DFT results

Compound & Case & Theory & Remark & Result \\
\hline
bare Ta(110) & ordered monolayer of the phosphonic acid C10H6F17O3P (R-PO(OH)2 → RPO3H* + ½ H2, R = 1H,1H,2H,2H-perfluorodecyl), 3.26 molecules per nm², 1 per cell & optB88-vdW on rev-vdW-DF2 geometries & this kind of calculation missed its lab check; such changes were mostly too negative; noisy by about 0.05 eV & ΔWF upon coating -1.79 eV \\
pristine m-WO$_{3}$(001) & ordered monolayer of the phosphonic acid C2H7O3P (R-PO(OH)2 → RPO3H* + H*, R = ethyl, H* on a surface anion), 1.84 molecules per nm², 1 per cell & rev-vdW-DF2 & this kind of calculation missed its lab check; such changes were mostly too negative; protons moved, so the layer isn't quite the equation's product & ΔΦ (vacuum level shift, no band bending) -1.17 eV \\
unmodified cobalt (0001) & ordered monolayer of the thiol C11H24S (R-SH → RS* + ½ H2, R = undecyl), 4.76 molecules per nm², 1 per cell & r²SCAN+rVV10 on rev-vdW-DF2 geometries & this kind of calculation missed its lab check; such changes were mostly too negative & ΔWF upon coating -1.89 eV \\
hydroxylated α-Al2O3(0001), with 15.3 bridging OH per nm² & ordered monolayer of the aminosilane C8H21NSi (O-H* + R-SiMe2(NMe2) → O-SiMe2R* + HNMe2, R = butyl), 2.56 molecules per nm², 2 per cell & r²SCAN+rVV10 on rev-vdW-DF2 geometries & this kind of calculation missed its lab check; such changes were mostly too negative & ΔΦ (vacuum level shift, no band bending) 0.37 eV \\
bare monoclinic HfO2(001) & ordered monolayer of the thiol C4H10S (R-SH → RS* + H*, R = butyl, H* on a surface anion), 2.53 molecules per nm², 2 per cell & r²SCAN+rVV10 on rev-vdW-DF2 geometries & this kind of calculation missed its lab check; such changes were mostly too negative & ΔΦ (vacuum level shift, no band bending) -1.00 eV \\
clean Cu$_{2}$O(111) surface & ordered monolayer of the thiol C10H5F17S (R-SH → RS* + H*, R = 1H,1H,2H,2H-perfluorodecyl, H* on a surface anion), 1.61 molecules per nm², 1 per cell & BEEF-vdW on rev-vdW-DF2 geometries & this kind of calculation missed its lab check; such changes were mostly too negative; a non-stoichiometric surface may be more stable; includes a rearrangement of the surface & ΔΦ (vacuum level shift, no band bending) -0.40 eV \\
unmodified molybdenum (110) & ordered monolayer of the carboxylic acid C3H6O2 (R-COOH → RCOO* + ½ H2, R = ethyl), 3.58 molecules per nm², 1 per cell & BEEF-vdW on rev-vdW-DF2 geometries & this kind of calculation missed its lab check; such changes were mostly too negative; a carboxylate has bent over, and binds through its carbon too & ΔWF upon coating -0.76 eV \\
unmodified copper (111) & ordered monolayer of the carboxylic acid C12H24O2 (R-COOH → RCOO* + ½ H2, R = undecyl), 3.64 molecules per nm², 1 per cell & r²SCAN+rVV10 on rev-vdW-DF2 geometries & this kind of calculation missed its lab check; such changes were mostly too negative & ΔWF upon coating -0.92 eV \\